Computed values

1. InAl2B2N5 (Imm2): PET-OMat-S (machine-learned potential) bulk modulus 215 GPa
2. Mg6ZnO7 (Immm): PET-OMAD-S (machine-learned potential) bulk modulus 170 GPa
3. ordered Cd0.4Hg0.4Zn0.2S (R3m): PET-OMAD-S (machine-learned potential) bulk modulus 61 GPa
4. Hf2PdCu2 (I4/mmm): DFT (PBEsol) bulk modulus 154 GPa
5. Ba2TiSnS6 (R-3): DFT (LDA) bulk modulus 76 GPa
6. V5Mo3 (P4/mmm): MACE-MPA-0 (machine-learned potential) bulk modulus 238 GPa
7. SrTiF6 (R-3m): PBEsol+U bulk modulus 63 GPa
8. PtZn2Al (P63/mmc): PET-OMat-S (machine-learned potential) bulk modulus 118 GPa
9. Nb2Mo3 (C2/m): DFT (PBEsol) bulk modulus 241 GPa
10. Sc2LaBiO6 (Cc): DFT (r2SCAN) bulk modulus 117 GPa
11. Sc3ZnO (Pm-3m): DFT (PBEsol) bulk modulus 110 GPa
12. Li2CuBi (F-43m): DFT (PBEsol) bulk modulus 50 GPa
13. ordered Hg0.25Zn0.75S0.75Se0.25 (R3m): BEEF-vdW bulk modulus 57 GPa
14. Au3VTe4 (P-43m): vdW-DF bulk modulus 29 GPa
15. ordered PbGe1.5Si1.5 (Pm): PET-OMAD-S (machine-learned potential) bulk modulus 56 GPa
16. HfZr3O (Pm-3m): DFT (PBEsol) bulk modulus 141 GPa